{"compound": "Au", "space_group": "Fm-3m", "system": "in shear on (111) along [-1-12], other stresses relaxed", "method": "RPBE", "remark": "past the first instability in r2SCAN", "true shear stress at a shear strain of 24.5% [GPa]": 1.33}
{"compound": "gallium arsenide GaAs", "space_group": "F-43m", "system": "ordered alloy with Mg substituting for 1 of 8 Ga atoms, electrically neutral F-43m cell of Ga7MgAs8, shear loading along [11-2] on (111), fully relaxed apart from the imposed shear", "method": "RPBE", "true shear stress at a shear strain of 21% [GPa]": 3.60, "true shear stress at a shear strain of 24.5% [GPa]": 3.91, "true shear stress at a shear strain of 28% [GPa]": 4.09, "true shear stress at a shear strain of 30.2% [GPa]": 4.14, "true shear stress at a shear strain of 31.5% [GPa]": 4.12, "true shear stress at a shear strain of 33.2% [GPa]": 4.03}
{"compound": "cubic Rh", "space_group": "Fm-3m", "system": "under (111)[1-10] shear, all other stress components relaxed", "method": "RPBE", "true shear stress at a shear strain of 15.1% [GPa]": 12.7, "true shear stress at a shear strain of 17.5% [GPa]": 12.3}
{"compound": "hexagonal aluminum nitride AlN", "space_group": "P63mc", "system": "B4 structure, fully relaxed (pure) shear in the (10-10)[0001] system", "method": "RPBE", "remark": "past the first instability in r2SCAN", "true shear stress at a shear strain of 28% [GPa]": 26.3, "true shear stress at a shear strain of 30.6% [GPa]": 27.0, "true shear stress at a shear strain of 31.5% [GPa]": 27.2, "true shear stress at a shear strain of 33.2% [GPa]": 26.2}
{"compound": "cubic Si", "space_group": "Fd-3m", "system": "under (111)[-1-12] shear, all other stress components relaxed", "method": "r²SCAN", "remark": "past the first instability in r2SCAN", "true shear stress at a shear strain of 24.5% [GPa]": 13.9, "true shear stress at a shear strain of 26.2% [GPa]": 13.8, "true shear stress at a shear strain of 28% [GPa]": 13.0}
{"compound": "GaN", "space_group": "P63mc", "system": "wurtzite structure, in shear on (11-20) along [0001], other stresses relaxed", "method": "r²SCAN", "remark": "past the first instability in r2SCAN", "true shear stress at a shear strain of 35% [GPa]": 28.6, "true shear stress at a shear strain of 36.8% [GPa]": 28.8, "true shear stress at a shear strain of 38.5% [GPa]": 28.7, "true shear stress at a shear strain of 39.4% [GPa]": 28.0}
{"compound": "Nb", "space_group": "Im-3m", "system": "in shear on (123) along [11-1], other stresses relaxed", "method": "RPBE", "true shear stress at a shear strain of 1.4% [GPa]": 0.47, "true shear stress at a shear strain of 3.5% [GPa]": 1.07, "true shear stress at a shear strain of 7% [GPa]": 2.09, "true shear stress at a shear strain of 10.5% [GPa]": 3.45, "true shear stress at a shear strain of 14% [GPa]": 5.02, "true shear stress at a shear strain of 17.5% [GPa]": 6.56}
{"compound": "TiN", "space_group": "Fm-3m", "system": "in shear on (001) along [100], other stresses relaxed", "method": "r²SCAN", "true shear stress at a shear strain of 21% [GPa]": 34.3, "true shear stress at a shear strain of 24.5% [GPa]": 37.5, "true shear stress at a shear strain of 28% [GPa]": 39.0, "true shear stress at a shear strain of 31.5% [GPa]": 38.2, "true shear stress at a shear strain of 35% [GPa]": 34.5}
{"compound": "cubic indium phosphide InP", "space_group": "F-43m", "system": "under (111)[-1-12] shear, all other stress components relaxed", "method": "GGA-PBEsol", "true shear stress at a shear strain of 1.4% [GPa]": 0.36, "true shear stress at a shear strain of 3.5% [GPa]": 0.93, "true shear stress at a shear strain of 7% [GPa]": 1.95, "true shear stress at a shear strain of 10.5% [GPa]": 3.04, "true shear stress at a shear strain of 14% [GPa]": 4.16, "true shear stress at a shear strain of 17.5% [GPa]": 5.28}
{"compound": "hexagonal zirconium boride ZrB2", "space_group": "P6/mmm", "system": "AlB2 prototype, fully relaxed shear in the (11-22)[-1-123] slip system", "method": "r²SCAN", "true shear stress at a shear strain of 1.4% [GPa]": 2.63, "true shear stress at a shear strain of 3.5% [GPa]": 6.60, "true shear stress at a shear strain of 7% [GPa]": 13.2, "true shear stress at a shear strain of 10.5% [GPa]": 19.5, "true shear stress at a shear strain of 14% [GPa]": 25.4, "true shear stress at a shear strain of 17.5% [GPa]": 30.7}
{"compound": "cubic Mo", "space_group": "Im-3m", "system": "[-1-11] shear on (112) at fixed hydrostatic p = 8 GPa, other σij relaxed, σ and ε taken with respect to the unsheared state at p", "method": "r²SCAN", "true shear stress at a shear strain of 1.4% [GPa]": 2.07, "true shear stress at a shear strain of 3.5% [GPa]": 5.20, "true shear stress at a shear strain of 7% [GPa]": 9.98, "true shear stress at a shear strain of 10.5% [GPa]": 14.0, "true shear stress at a shear strain of 14% [GPa]": 16.7, "true shear stress at a shear strain of 17.5% [GPa]": 17.7}
{"compound": "cubic Ta", "space_group": "Im-3m", "system": "[-1-11] shear on (112) at fixed hydrostatic p = 4 GPa, other σij relaxed, σ and ε taken with respect to the unsheared state at p", "method": "RPBE", "remark": "past the first instability in r2SCAN", "true shear stress at a shear strain of 17.5% [GPa]": 6.37, "true shear stress at a shear strain of 19.3% [GPa]": 6.42, "true shear stress at a shear strain of 21% [GPa]": 6.38, "true shear stress at a shear strain of 22.8% [GPa]": 6.17, "true shear stress at a shear strain of 24.5% [GPa]": 5.70}
{"compound": "RhAl", "space_group": "Pm-3m", "system": "in shear on (112) along [-1-11], other stresses relaxed", "method": "RPBE", "true shear stress at a shear strain of 21% [GPa]": 9.52, "true shear stress at a shear strain of 24.5% [GPa]": 10.6, "true shear stress at a shear strain of 28% [GPa]": 11.5, "true shear stress at a shear strain of 31.5% [GPa]": 11.9, "true shear stress at a shear strain of 35% [GPa]": 11.9, "true shear stress at a shear strain of 38.5% [GPa]": 11.8}
{"compound": "cubic magnesium oxide MgO", "space_group": "Fm-3m", "system": "under (111)[1-10] shear, all other stress components relaxed", "method": "RPBE", "remark": "past the first instability in r2SCAN", "true shear stress at a shear strain of 17.5% [GPa]": 12.5, "true shear stress at a shear strain of 21% [GPa]": 13.5, "true shear stress at a shear strain of 24.5% [GPa]": 13.8, "true shear stress at a shear strain of 28% [GPa]": 13.7, "true shear stress at a shear strain of 31.5% [GPa]": 13.1}
{"compound": "tetragonal molybdenum silicide MoSi2", "space_group": "I4/mmm", "system": "C11b structure, (110)[1-11] shear, all other stress components relaxed", "method": "GGA-PBEsol", "true shear stress at a shear strain of 1.4% [GPa]": 2.63, "true shear stress at a shear strain of 3.5% [GPa]": 6.52, "true shear stress at a shear strain of 7% [GPa]": 12.7, "true shear stress at a shear strain of 10.5% [GPa]": 18.2, "true shear stress at a shear strain of 14% [GPa]": 22.7, "true shear stress at a shear strain of 17.5% [GPa]": 26.2}
{"compound": "cubic Ir", "space_group": "Fm-3m", "system": "under (110)[1-10] shear, all other stress components relaxed", "method": "RPBE", "remark": "past the first instability in r2SCAN", "true shear stress at a shear strain of 14% [GPa]": 21.7, "true shear stress at a shear strain of 17.5% [GPa]": 25.4, "true shear stress at a shear strain of 21% [GPa]": 27.8, "true shear stress at a shear strain of 24.5% [GPa]": 28.8, "true shear stress at a shear strain of 28% [GPa]": 28.8, "true shear stress at a shear strain of 31.5% [GPa]": 26.8}